Calculated properties

SevenNet-0 (machine-learned potential) gives Ca2Sc3InO8 (Cm) an energy of mixing from CaSc2O4 and CaIn2O4 in the Cmcm structure of 5.800 meV/atom.